DFT results

r2SCAN meta-GGA run on ordered Sn0.75Ge0.25O2 (space group Pmmm) finished: lattice constant a = 3.133 Å, lattice constant b = 6.596 Å, lattice constant c = 6.663 Å
HSE06 hybrid DFT run on Ag2PbMnCl6 (space group R-3) finished: lattice constant a = 6.845 Å, lattice constant c = 19.71 Å, density = 4.302 g/cm³, mean distance to the nearest neighbour = 2.607 Å, shortest distance between two atoms = 2.556 Å
r2SCAN meta-GGA run on Hg3Zn3SeTe5 (space group Pm), Li replacing Hg (site 2 of 3), 1 of 6 replaced finished: lattice constant a = 6.220 Å, lattice constant b = 4.397 Å, lattice constant c = 13.23 Å, mean distance from the doped site to its 4 nearest neighbours = 2.673 Å, change in volume per atom = -1.975 %
r2SCAN meta-GGA run on ScVF6 (space group Fm-3m) finished: lattice constant a = 7.882 Å